Calculated properties

Within r2SCAN, a dilute Al impurity in Ti9Se2 (Pbam) (remark: it replaces Ti; with a chemical potential of 0.0 eV for the replaced atom) is found to have a heat of solution from its element of -0.71 eV.

A Ta dopant on a Hf site adjacent to an Y dopant on a Hf site in hafnium oxide (Pca21) was studied in HSE06 (remark: some electrons of Ta_Hf–Y_Hf(-3) may be the host's own; some electrons of Ta_Hf–Y_Hf(-4) may be the host's own), where its transition level above valence band (-3/-4) equals 5.50 eV and its transition level below conduction band (-3/-4) equals 0.58 eV.

Within r2SCAN, the (1 0 0) facet of AgPdS2O8 (C2/m) (O termination above O and S) is found to have a moment within spheres of topmost atoms (Pd) of 0.56 μB.

Within HSE06, Si on La's site next to interstitial O in hexagonal La2O3 (P-3m1) (remark: shallow levels aren't counted) is found to have a highest stable charge of 3 e.

A Mg dopant on an In site in alpha-copper indium diselenide was studied in r²SCAN with HSE06 band edges, where its transition level above valence band (0/-1) equals 0.03 eV and its transition level below conduction band (0/-1) equals 0.72 eV.

Si on the Al site in Al2Ca3Si3O12 (Ia-3d) was studied in r²SCAN with HSE06 band edges, where its unpaired electrons (charge +1) equals 0.00, its unpaired electrons (charge 0) equals 1 and its unpaired electrons (charge -1) equals 0.00.

Within r²SCAN+rVV10 with HSE06 band edges, the Se self-interstitial in SnSiSe3 (P21/c) is found to have a transition level above valence band (+2/+1) of 0.40 eV, a transition level below conduction band (+2/+1) of 1.81 eV, a transition level above valence band (+1/0) of 0.52 eV, a transition level below conduction band (+1/0) of 1.69 eV, a transition level above valence band (0/-2) of 0.92 eV and a transition level below conduction band (0/-2) of 1.29 eV.

Within r²SCAN with HSE06 band edges, K on Cs's site in CsNO2 (P3121) (in equilibrium with the phases into which the crystal would decompose) is found to have a formation energy with Fermi level at valence band top (charge +1) of -1.08 eV and a formation energy with Fermi level at valence band top (charge 0) of 0.37 eV.

Within HSE06, Sr on Zr's site next to interstitial H in monoclinic ZrO2 (P21/c) (remark: the host may rearrange around Sr_Zr–H_i(+1)) is found to have a metastable transition level above valence band (+1/0) of 1.28 eV and a metastable transition level below conduction band (+1/0) of 3.92 eV.

An I dopant on a S site in 2H-molybdenum disulfide was studied in HSE06, where its zero phonon line (hole capture at charge 0) equals 0.99 eV, its relaxation energy (hole capture at charge 0) equals 0.10 eV, its mean phonon energy (hole capture at charge 0) equals 32 meV, its lower bound on the Huang Rhys factor (hole capture at charge 0) equals 3.3, its classical barrier to nonradiative capture (hole capture at charge 0) equals 1.89 eV and its emission peak if radiative (hole capture at charge 0) equals 0.89 eV.

Within r²SCAN+U, the random-alloy phase of BixSc1−xFeO3 (x = 0.75) (R3c) is found to have a mean sizes of spin moments in atomic spheres (Fe) of 3.88 μB.

The (1 1 0) facet of Na6(PO4)2·H2O (C2/c) (half a plane of O termination above half a plane of O and H) was studied in r2SCAN, where its filled surface states above valence top equals 1.35 eV, its empty surface states below conduction bottom equals 0.38 eV and its tensile surface stress averaged over directions equals -0.1 N/m.

Within r²SCAN+rVV10 with HSE06 band edges, In on Cd's site in Cd5SeS4 (R3m) (site 3a at 0 0 0, in the growth that favours it most) is found to have a formation energy with Fermi level at valence band top (charge +1) of -1.37 eV and a formation energy with Fermi level at valence band top (charge 0) of 0.32 eV.

The (111) surface of YPdPt2 (P4/mmm) (ending in YPdPt2 over YPdPt2) was studied in r2SCAN, where its surface energy equals 1.6 J/m².

Within r²SCAN with HSE06 band edges, Ta on the Ag site in silver tantalate (R-3c) (remark: further charges may be stable) is found to have a transition level above valence band (+4/+3) of 3.36 eV, a transition level below conduction band (+4/+3) of 0.02 eV, a transition level above valence band (+3/+2) of 3.36 eV, a transition level below conduction band (+3/+2) of 0.01 eV, a transition level above valence band (+2/+1) of 3.37 eV and a transition level below conduction band (+2/+1) of 0.00 eV.

The (0 0 1) facet of Cu4YCaSi4 (P4/mmm) (half a plane of Ca termination above Si) was studied in r2SCAN, where its surface energy equals 1.6 J/m².